Simulation summary

rhombohedral GaAlP2 in No. 160, neutral Al antisite on the P site (next to 1 Al and 3 Ga), 28-site supercell, all Δμ = 0 relative to the elemental phases; PBE; formation energy E_f: 3.45 eV